First-principles data

| crystal | symmetry | case | method | result | expt. |
|---|---|---|---|---|---|
| tetragonal Mn3NiO | #123 | - | GGA-PBEsol | ρ_calc 7.418 g/cc; average nearest-neighbour interatomic distance 2.031 Å; lattice constant a 3.727 Å; cell length c 3.859 Å; O-site bond length averaged over the 6 nearest neighbours 1.886 Å | - |
| wurtzite magnesium oxide | - | +2% (10-10) biaxial strain | GGA-PBE | static dielectric constant ε_0 6.2 | unstrained MgO (periclase, Fm-3m): static permittivity 9.8 |